{"compound": "a free-standing (111) film of 5 cation layers cut from polar orthorhombic (Pca21) ZrO2", "system": "polar axis c, at -3% biaxial strain, with 1 × (OH⁻ added on the positive face and H⁺ added on the negative face) per 43 Å² cell", "method": "r2SCAN+rVV10", "remark": "not checked against measurements", "in-plane normal stress of the equally strained bulk along the 6.96 Å lattice vector (positive in tension) [GPa]": -12.32, "in-plane σ_bulk perpendicular to the 6.96 Å cell edge at the same strain (σ > 0 in tension) [GPa]": -14.20, "bulk shear stress magnitude τ at the same strain (in-plane, along the 6.96 Å cell edge) [GPa]": 1.09, "surface stress component parallel to the 6.96 Å lattice vector (positive = tensile) [N/m]": 5.79, "surface stress ⊥ 6.96 Å cell edge (+ tensile, − compressive) [N/m]": 3.23, "unsigned shear surface stress along the cell's 6.96 Å side [N/m]": 0.16}